compound  symmetry  functional  result  measured
LiBO2  Aem2  r2SCAN  magnetic moment per atom 0.00 Bohr magnetons per atom  -
MnGa₂Se₄  I4̄, No. 82  PBE  magnetic moment per atom 0.00 Bohr magnetons per atom  -
ZrNI  R3̄m, No. 166  HSE06  theoretical minimum direct band gap 2.76 eV  -
NaRuO₃  R3̄c, No. 167  r2SCAN  theoretical band gap 0.37 eV  -
GeVF₆  R3̄, No. 148  r²SCAN+U  density 4.03 g/cc  -
CaHg₂  P6/mmm, No. 191  r2SCAN  shear elastic modulus 20 GPa; Young modulus 53 GPa  -
ScMgFe₃Co  R3m, No. 160  r2SCAN  density 5.75 g/cc; E_coh 4.15 eV/atom; DOS at EF 0.912 per eV per atom  -
LuScPt₂In  P4₂/mnm, No. 136  r2SCAN  formation energy per atom -1.15 eV/atom  -
Sc(CN₂)Cl  Cmmm, No. 65  HSE06  theoretical band gap 3.49 eV  -
Mn₄AsCl₅  C2/m, No. 12  r²SCAN+U+rVV10  formation energy per atom -1.23 eV/atom  -
GeSi2O6  C2/c  PBE  theoretical minimum direct band gap 4.65 eV  -
Li₄SiO₄  I4₁/amd, No. 141  HSE06  formation energy per atom -2.34 eV/atom  Li4SiO4 (P21/m): formation enthalpy = -552.5 kcal/mol, or -2.6621 eV/atom (298 K, crystalline, from the elements)
MoBeB  Cmcm, No. 63  r2SCAN  magnetic moment per atom 0.00 Bohr magnetons per atom  -
L12 TiIr₃  Pm3̄m, No. 221  r2SCAN  density 18.16 g/cc; E_coh 7.30 eV/atom; DOS at EF 0.67 per eV per atom  -
VS  Cmcm, No. 63  r²SCAN+rVV10  magnetic moment per atom 0.00 Bohr magnetons per atom  -
Ca₂Pt₂Ge  C2/c, No. 15  r2SCAN  compression modulus 85 GPa  -